Task: estimate the r2SCAN+rVV10 result for the etch step (*O)SiF3 + ClF3(g) → *OClF2 + SiF4(g) (ClF3 breaking the last Si-O back bond; once the site has reacted with 1 HF) on non-crystalline SiO2 bearing 4.1 fluorine atoms per nm² (at the silicon atom originally bound to fluorine at 1.56, 1.57 and 1.57 Å and to oxygen at 1.61 Å, with the 1.61 Å bond being cleaved, 1.45 nm² slab model) (remark: one patch of a glass that a learned potential made; one site of one small amorphous model; the surface is metastable, as it has a lower form).
Answer: change in the cell's outward dipole (after the step, with any gaseous product gone, from the surface before the step) 0.28 e Å

Task: estimate the r2SCAN+rVV10 result for the etch step (*Si)2(*SiCl)SiCl + Cl2(g) → (*Si)2SiCl2 + *SiCl2 (Cl2 breaking the Si-Si dimer bond; biaxially strained by -2%) on Cl-terminated Si(100)-(2×1) (one Cl per dimer atom) (computational cell spanning 1.14 nm² in the surface plane).
Answer: change in the cell's outward dipole (after the step, with any gaseous product gone, from the surface before the step) 0.04 e Å

Task: estimate the r2SCAN+rVV10 result for the etch step (*Ge)2(*GeH)Si(OH) + HCl(g) → (*Ge)(*GeH)SiCl(OH) + *GeH (HCl breaking the Si-Ge back bond) on dimerized Si0.5Ge0.5(100) with OH at the Si end and H at the Ge end of each dimer, on alternating sides of the row (site: Si, initial bonds: O 1.66 Å, Ge 2.38 Å, Ge 2.39 Å, Ge 2.46 Å, bond broken: 2.39 Å, cell area: 1.22 nm²) (remark: one random arrangement of the alloy).
Answer: change in the cell's outward dipole (after the step, with any gaseous product gone, from the surface before the step) -0.20 e Å